First-principles data

compound	case	functional	shortest Si-Ni distance (adsorbate Si, surface Ni) [Å]	shortest I-Ni distance (adsorbate I, surface Ni) [Å]	maximum Si–H bond distance in the adsorbate [Å]	Si–I bond length in the adsorbate [Å]
SiH2I adsorbed on Ni-terminated δ-Ni2Si(100) (axes b < a < c) precovered with 2.9 CH2CHCH2 per nm²	1.05 nm² cell	rev-vdW-DF2	2.21	2.62	1.51	2.67